DFT results

[r2SCAN] orthorhombic Zr₂Cr₄Si₅ in No. 72: bulk modulus = 125 GPa
[r2SCAN+U] monoclinic BaCuInF₇ in No. 15: bulk modulus = 54 GPa
[r2SCAN] trigonal Ba₃Sn₄Ge₂ in No. 164: bulk modulus = 40 GPa
[r2SCAN+rVV10] orthorhombic KTlBr₄ in No. 19: bulk modulus = 14 GPa
[r2SCAN] tetragonal Ba₃Nb₅O₁₅ in No. 127: bulk modulus = 171 GPa
[r2SCAN] Be6In5Al7Si6N24 in P1: bulk modulus = 201 GPa
[r2SCAN+rVV10] chalcopyrite copper aluminum diselenide: bulk modulus = 75 GPa; vs experimental value: bulk modulus = 84 GPa (chalcopyrite)
[r2SCAN] tetragonal Ti₄MnAl₃ in No. 123: bulk modulus = 109 GPa
[r2SCAN] rhombohedral Li₇Ti₂S₆ in No. 148: bulk modulus = 57 GPa
[r2SCAN] cubic Ti₉Mo₃Al₄ in No. 221: bulk modulus = 144 GPa
[r2SCAN] orthorhombic dibarium ferrite in No. 40: bulk modulus = 98 GPa
[r2SCAN+rVV10] tetragonal Pd₄Hg₅Te in No. 115: bulk modulus = 98 GPa
[r2SCAN+U+rVV10] monoclinic Fe₂O₂(OH)₂·H₂O in No. 4: bulk modulus = 100 GPa
[r2SCAN+rVV10] trigonal Bi₂Te in No. 164: bulk modulus = 35 GPa
[PBEsol] ScTiFe2 in Cmcm: bulk modulus = 160 GPa
[r2SCAN+rVV10] AuGeP in R3m: bulk modulus = 81 GPa